| formula | system | theory | remark | result |
|---|---|---|---|---|
| amorphous SiO2 with 4.1 OH per nm² | full inhibitor layer of (tert-butyl)(dimethylamino)dimethylsilane (bound by SiMe2(tBu)(NMe2) + H* → SiC6H15* + C2H7N), 1.45 nm² cell, 2.1 molecules per nm² | r²SCAN+rVV10 | one patch of a glass that a learned potential made; the slab has a lower form | slab highest occupied molecular orbital (HOMO) energy, E − E_vac -6.37 eV; slab CBM vs. vacuum -1.49 eV |
| Si(100)-(2×1), with one F on each dimer atom | etch step (*Si)2(*SiF)CF → the surface without it + CF2(g) (CF2 leaving, with its neighbour's F; C in place of the reacting Si atom), 1.18 nm² cell | r²SCAN+rVV10 | its k-points omit Γ, so the gap may be too wide | energy of the highest occupied state of the initial slab, referenced to vacuum -6.78 eV; energy of the lowest unoccupied state of the initial slab, referenced to vacuum -5.40 eV |
| β-Si3N4(0001) with NH2 and NH coverages of 6.0 and 6.0 nm⁻² | etch step (*N)2SiF2 + H2S(g) → (*N)SiF2(SH) + *NH (H2S breaking the Si-N back bond; once the site has reacted with 1 HF; the site also has a dative bond to *NH2), A_cell = 1.50 nm² | r²SCAN+rVV10 | - | energy of the highest occupied state of the initial slab, referenced to vacuum -4.59 eV; energy of the lowest unoccupied state of the initial slab, referenced to vacuum -0.72 eV; out-of-plane dipole change per cell at the transition state (relative to the surface before reaction, positive outwards) 0.08 e Å |